DFT results

RPBE ΔSCF on r²SCAN+rVV10 geometries gives an I atom (bonded to Ti, and to Ru of the surface; one of 2 alike) of intact adsorbed TiI4 on Ru(0001) (clean surface) (adsorbed at a surface density of 0.99 × 10¹⁴ per cm²) (remark: its lab check passed, but had no case like this; partly dissociated, with a bond stretched by over 18%; at best metastable, as a reacted form is lower) a BE(I 3d5/2) relative to the Fermi edge with single-line experimental calibration of 619.68 eV.
PBEsol ΔSCF on r²SCAN+rVV10 geometries predicts that an I atom (bonded to Ti; accepting 2 H bonds from O; one of 3 alike) of intact adsorbed TiI4 on amorphous HfO2 bearing 6.7 OH groups per square nanometer (adsorbed at a surface density of 0.84 × 10¹⁴ per cm²) (remark: its lab check passed, but had no case like this; one small patch, and a learned potential made the glass) has a binding energy E_b of the iodine 3d5/2 level with respect to the vacuum level of the surface without adsorbates (calibrated to one measured line) of 623.60 eV.
RPBE ΔSCF on r²SCAN+rVV10 geometries gives an I atom (bonded to 3 Rh of the surface) of reacted HI (split into I (on Rh) and H (on Rh)) on Rh(111) (clean surface) (adsorbed at a surface density of 1.01 × 10¹⁴ per cm²) (remark: its lab check passed, but had no case like this; other products may be lower) a BE(I 3d5/2) relative to the Fermi edge with single-line experimental calibration of 619.79 eV.
PBEsol ΔSCF on r²SCAN+rVV10 geometries predicts that an I atom (bonded to Si) of intact adsorbed SiH2I2 on pristine AlN (10-10) facet (adsorbed at a surface density of 1.08 × 10¹⁴ per cm²) (remark: its lab check passed, but had no case like this; at best metastable, as a reacted form is lower) has a binding energy E_b of the iodine 3d5/2 level with respect to the vacuum level of the surface without adsorbates (calibrated to one measured line) of 625.21 eV.